compound, space group, case, method, remark, result
Fr3Lu(PO4)2, "P-3m1, trigonal", self-localized electron, r²SCAN, -, trapping energy 0.01 eV; level below conduction band 2.15 eV; distortion energy 2.14 eV
C14H11LiO4, P-1, self-trapped hole, r2SCAN+rVV10, -, trapping energy 0.23 eV; level above valence band 0.47 eV; distortion energy 0.24 eV
alpha-TiNBr, Pmmn, self-trapped hole, r2SCAN+rVV10, no self-trapped carrier was found, trapping energy 0.00 eV
CsBa2Ta3O10, "P4/mmm, tetragonal", self-localized hole, r²SCAN, -, trapping energy 0.51 eV; level above valence band 2.09 eV; distortion energy 1.58 eV; hopping barrier 0.22 eV